first intermediate in the aqueous cleavage of the Si-O bond of Si(OH)3-OZr(OH)3 (a cluster model of a silicate of Zr) by HF with H3O⁺, 3 further explicit waters, etchant at 1 mol/L, its parts already together, associative path; at this point: adduct by B3LYP-D4/C-PCM -> Si–O_LG distance (LG: leaving group) 1.736 angstrom, internuclear separation R(Si–F) of the new bond 1.725 angstrom, angle between the newly bound group and the leaving group at the reaction center 178 degrees
N2 adsorbed on O-precovered Rh(111) with 9.9 O atoms per nm², 1.01 nm² of surface per periodic cell by RPBE//rev-vdW-DF2 (remark: the same calculation in rev-vdW-DF2 missed its lab check on clean surfaces; the search may have missed a lower arrangement of the layer) -> adsorbate binding energy (negative = attractive) 0.06 eV
arsenic-doped 4H-SiC (P6_3mc) containing 3.0×10²¹ cm⁻³ of substitutional As_Si (6.25% of that sublattice), neutral dopant in a periodic supercell, quasi-cubic site with 4 C neighbors, undoped r2SCAN lattice parameters, 3m site symmetry, without SOC by r2SCAN meta-GGA (remark: not checked against measurements; another form is close in energy, and other methods may prefer it) -> doping-induced valence band edge shift (aligned at the host cores) -0.088 eV, retained spectral weight at the valence band maximum (VBM) 97 %, As character of the VBM 0.8 %, conduction-band shift ΔE_c relative to the undoped crystal, aligned at the host cores -0.147 eV, band-unfolding weight of the CBM state 98 %, fraction of the conduction band edge state on arsenic 9.1 %
non-crystalline SiO2 carrying 4.1 OH per nm² of surface, adsorbed product of the step O-H* + O-Mg(C5H5)* → (O)2Mg* + CpH (earlier: MgCp2 binds at O-H and loses Cp as CpH), areal coverage of 0.69 per square nanometer by r2SCAN on r2SCAN+rVV10 geometries (remark: one small patch, and a learned potential made the glass; the surface is metastable, as it has a lower form; the product may have lower forms) -> ΔE_vac (adsorbate-covered minus adsorbate-free surface) -0.75 eV
H loss from Ta(NH3)I5* to give Ta(NH2)I5* and H* on the N-terminated (10-11) facet of epsilon-TaN by RPBE//rev-vdW-DF2 (remark: this method puts whole depositions too far uphill) -> surface reaction energy ΔE, each adsorbate in its own cell -0.97 eV
Al2Lu (Fd-3m, #227), nitrogen in an interstitial position by RPBE (remark: not checked against measurements) -> ΔE_f relative to the most stable N site (Al-rich limit set by E_f = 0 for a native defect) 0.00 eV, ΔE_f relative to the most stable N site (Lu-rich limit set by E_f = 0 for a native defect) 0.00 eV, ΔE_f relative to the most stable N site (midpoint chemical potentials) 0.00 eV
HfSiO4 (I41/amd), vacancy of Si, net spin 4 μB at charge +2 and 3 μB at charge +1, in a metastable form at charge +1 by HISS (remark: the same atoms are lower as another defect; such values missed their lab check) -> E(q = +2, R_eq of q = +1) − E(q = +2, R_eq of q = +2) 1.47 eV, S (q = +2, from the q = +1 geometry) 43, 1D effective phonon energy ħΩ, charge +2, +2/+1 CCD 29 meV, E(q = +1, R_eq of q = +2) − E(q = +1, R_eq of q = +1) 1.49 eV, S (q = +1, from the q = +2 geometry) 40, 1D effective phonon energy ħΩ, charge +1, +2/+1 CCD 32 meV
β-Ga2O3 (C2/m), interstitial C, net spin 0 μB at charge +2 and 1 μB at charge +1 by DD-r2SCAN (remark: one charge is never the lowest (negative U)) -> (+/2+) CTL above the VBM 4.40 eV, (+/2+) CTL below the CBM 1.14 eV